DD-PBE0 predicts that a-In-Ge-O (In:Ge = 5:1) containing an H_i defect (number of atoms: 155, sample index: 2, Fermi level: CBM, reference: ½H₂) (remark: a learned potential made the glass; the activation energy is too high, to judge by measurements on In-Ga-Zn oxides; corrected for the glass's own relaxation) has a lowest formation energy plus long-range migration barrier (charge +1) of -0.09 eV.